Computed values

Compound	System	Method	Remark	d$_{TS}$(Si-Cl), breaking bond [Å]	Absolute value of the transition-state imaginary frequency, frozen slab [cm⁻¹]	net adsorbate charge at the transition state from Bader analysis [e]	Zero-point energy contribution to the forward activation barrier [eV]
Si$_2$Cl$_6$* → SiCl$_2$SiCl$_3$* + Cl* on the Si/Ti-terminated C54-TiSi$_2$(131) surface (lattice parameters a < b < c)	-	rev-vdW-DF2	the saddle is mainly another motion than the bond's breaking	2.07	59	-0.36	-0.02
SiH$_3$Cl* → SiH$_3$* + Cl* on I-precovered, Si-terminated TaSi$_2$(10-12) (6.5 I/nm²)	1.53 nm² cell	rev-vdW-DF2	the barrier may be far too high, as the path may not begin at the reactant's lowest pose; the surface itself rearranges; the search may have missed a lower arrangement of the layer	2.66	110	-0.72	-0.03